| Formula | Space group | Method | Remark | Enthalpy of mixing ΔH_mix from the I4/mmm end members K2OsO2Cl4 and K2OsO2Br4 [meV per atom] |
|---|---|---|---|---|
| OsK2O2Br2Cl2 | Fmmm, no. 69 | r2SCAN+D3(BJ)-ATM | doubtful: the cell and its end members may not have kept one structure | 1.405 |